## orthorhombic Sb2Se3 (Pnma, No. 62), Pd_{Sb}, Wyckoff position 4c, coordinated by 5 Se at an average distance of 2.84 Å
DD-RSH-CAM results
ZPL of the conduction-band-to-defect transition (initial charge state 0): 0.88 eV
relaxation energy for electron capture in charge state 0: 0.55 eV
⟨ħω⟩ (e⁻ capture, initial q = 0): 15 meV
HR factor S, lower limit (e⁻ capture, charge state 0): 37.6
classical barrier for nonradiative electron capture in the 0 charge state: 0.05 eV

## zircon-type HfO4Si, Ti_{Hf}, charge -2, spin 1, about Cs symmetry, nucleus: O with 1 Si at 1.59 Å, 1 Hf at 2.00 Å and 1 Ti at 2.71 Å, 2.71 Å from the atom with the most spin
HSE06 results
p-orbital spin population in the atom's PAW sphere: 0.010 electrons

## w-AlN, Mg_{Al}-Sc_{Al} pair, charge 0, spin 1/2, about Cs symmetry, nucleus: Mg with 4 N at 1.99 to 2.21 Å, part of the defect, 2.21 Å from the atom with the most spin
r²SCAN on HSE06 geometries results
CQ(²⁵Mg): 19.3 MHz
site spin magnetisation (Voronoi-cell integration): 0.018 electrons

## ZrO2(-111) (monoclinic, hydroxylated, bridging OH at 4.5 nm⁻²), N atom (bonded to 2 C and Hf, and to Zr of the surface; one of 2 alike) of intact adsorbed Hf(NMe2)4, adsorption density 0.75 nm⁻²
r²SCAN on r²SCAN+rVV10 geometries results
remark: a bond of the surface opens
Bader atomic charge q(N) in the electronic ground state: -1.28 e
Bader charge on core-ionised N, counting the hole's positive charge: -1.20 e
increase in the adsorbate's Bader electron population with the core hole (an overestimate of the charge transfer): 0.21

## reaction Ir(CH2CHCHCH2)(Cp)* → Ir(CH2CHCCH2)(Cp)* + H* on Ir(211) precovered with 5.5 H per nm², in-plane cell area 1.82 nm²
RPBE//rev-vdW-DF2 results
remark: the clean surface was searched harder than the layer; it binds differently on the clean surface
difference in gas-referenced transition-state energy between the covered and clean surfaces (covered − clean): 1.15 eV

## O vacancy in the vicinity of the a-Al2O3/a-ZrO2 interface, 1.9 Å into the amorphous Al2O3 from interface 1, total charge 0, reaction: the O vacancy + H2 → 2 H on its cations
HISS results
remark: one path at one site in one model; not checked against measurements
ETS − EIS: 1.29 eV
energy of the transition state relative to the final state: 2.63 eV
ΔE = E_final − E_initial: -1.34 eV

## aqueous GeH2(SiH3)-SiH3 + OH⁻ reaction (Ge–Si cleavage, SiGe cluster model), 2 extra explicit H2O, [etchant] = 1 M, direct route, no adduct
LC-ωPBE-D3(BJ)/SMD//B3LYP-D4 results
remark: this method missed its lab check; ωB97M-V's barriers for Ge and SiGe are far above those from measured etch rates
Gibbs free energy barrier at 25 °C (largest rise from the reactants or any preceding minimum): 114.2 kJ mol⁻¹
per-bond log10 TST rate (rate in s⁻¹) for 1 M etchant at T = 25 °C: -7.2

## amorphous In-Zn oxide (In:Zn = 1:2), Zn atom (bonded to 4 O at 1.92 to 2.04 Å) (the higher in coupling of 2 such), defect-free, quenched sample 7
LAK on r²SCAN geometries results
remark: such values missed their lab check; a learned potential made the glass
⁶⁷Zn quadrupole coupling C_Q (eQV_zz/h): 15.6 MHz

## clean NiAl(110), ordered monolayer of the thiol C6H6S (R-SH → RS* + ½ H2, R = phenyl), 4.33 molecules/nm², 2 per cell
r²SCAN+rVV10 on rev-vdW-DF2 geometries results
remark: this kind of calculation missed its lab check; such changes were mostly too negative
work-function modification Δϕ due to the coating: -1.71 eV

## FeSi-type RuSi (P2_13, No. 198), K_{i}, chemical potentials referenced to the elemental phases
r²SCAN with HSE06 band edges results
remark: an unsure finite-size correction; a lower state may be missing; the guest may have taken a host atom's site; not checked against measurements
formation energy with the Fermi level at midgap: 11.15 eV
favored charge state for the Fermi level at the gap center: 1 e

## zinc-blende GaAs (F-43m), Os on Ga's site, charge 0, spin 1/2, about C3v symmetry, nucleus: Os with 4 As at 2.38 to 2.40 Å, part of the defect and with the most spin
r²SCAN on HSE06 geometries results
remark: transition-metal guests' couplings missed their lab check; sensitive to the k-mesh; the orbital term is left out, and may be large; the isotropic part lacks core polarization; in a test radical the isotropic part was over 25% off the all-electron value
¹⁸⁹Os anisotropic hyperfine parameter b (A∥ = a + 2b): 72.6 MHz

## interstitial O near the interface of amorphous HfO2 on amorphous Al2O3, 5.8 Å into the amorphous HfO2 from interface 1, bonded to 3 Hf + 1 O at charge +2, bonded to 4 Hf at charge -2
HISS results
remark: one site in one model; the same calculation in HSE06 missed its lab check
trap energy ET − EV for the +2/0 transition, with respect to the a-HfO2 valence band: 1.57 eV

## one Cl atom on free-standing monolayer 1H-WSe2 with a double Se vacancy spanning both faces at minimum separation
rev-vdW-DF2 on r²SCAN+rVV10 geometries results
remark: r2SCAN+rVV10 missed the one such barrier measured; bonds of the sheet break open; partly strain, at r2SCAN+rVV10's lattice constant
ΔE‡ for passage through the sheet (from the landing site): 3.14 eV
saddle-point energy for passage through the sheet relative to the isolated atom: -0.08 eV
energy of the penetration transition state referenced to ½ Cl2: 1.34 eV
TS energy for passing through the layer relative to the pristine-layer adatom: 1.08 eV

## alpha-Ga2O3, Zn_{Ga}, q = +1, S = 2/2, n_def = 1×10²⁰ cm⁻³, without phonon–carrier scattering, orientational average
r²SCAN + T-matrix and Boltzmann transport results
remark: this method missed its lab check on dopants that give free carriers; the defect's scattering is probably a little low; leaves out scattering by the defect's spin or reorientation; the change in the bonds probably reaches beyond the atoms calculated; sensitive to a small gap between the defect's levels
lattice thermal conductivity at room temperature with defect scattering from force-constant changes only: 15.2 W/m·K

## one Ne atom on free-standing monolayer 1H-WSe2 with one Se vacancy in the upper face
r²SCAN+rVV10 results
remark: r2SCAN+rVV10 missed its lab check on the few such cases measured; bonds of the sheet break open; new bonds form within the sheet
permeation TS energy (gas-phase reference): 6.96 eV
barrier to pass through the sheet from the upper-side physisorption well: 7.05 eV
barrier Eb from the well in the pore to the highest-energy point of the transit: 4.26 eV

## V–O bond cleavage in VO(OH)2-OVO(OH)2 (a cluster model of V2O5) by H2O2 in aqueous solution with the reagent's O–O bond left intact, extra explicit waters: 3, etchant: 1 M, path: new group binds to the metal first
ωB97M-V/C-PCM//B3LYP-D4 results
remark: this method missed its lab check; includes the metal's uptake of water; the metal may hold too few waters; forms with a further bridge, which can be much lower, were left out
Gibbs free energy at 25 °C of the 3rd intermediate (bond uncleaved, newly coordinated non-aqua ligand on the metal) minus that of the isolated reactants: -2.7 kJ mol⁻¹
ΔG(TS4) vs. separated reactants (V–O cleavage, 25 °C): 35.0 kJ mol⁻¹
free energy of the product complex with respect to the isolated reactants at 25 °C: 20.3 kJ mol⁻¹